| Compound | Theory | Remark | Energy of O(ads) [eV] |
|---|---|---|---|
| platinum on the (111) face of iridium (temperature 170 °C, pressure 10000 Pa) | RPBE | counted from water less hydrogen | 2.00 |
| Os/Re/Ru(0001), 400 °C, 100 Pa | RPBE | counted from water less hydrogen | -0.02 |